First-principles data

sodium monouranate [#55]; r2SCAN; clamped-ion dielectric permittivity ε(∞): 3.58; lowest optical phonon frequency at Γ: 58 cm^-1; highest zone-centre vibrational frequency including the LO shift: 795 cm^-1; frequency of the softest polar mode: 58 cm^-1; birefringence in the static limit: 1.40
Na2GeO3 [Cmc21]; Boltzmann equation in r²SCAN; r2SCAN BTE coherent share of κ<sub>lat</sub> at room temperature: 7.77 %; max-to-min anisotropy ratio of the phonon thermal conductivity at room temperature from r²SCAN BTE calculations: 1.43; r2SCAN BTE phonon thermal conductivity κ<sub>ph</sub> in the direction of poorest heat conduction at room temperature: 4.31 W/(m K); r2SCAN Boltzmann-equation mean phonon linewidth relative to frequency at room temperature: 2.71 %; average lattice thermal conductivity at room temperature (r2SCAN): 5 W/(m K)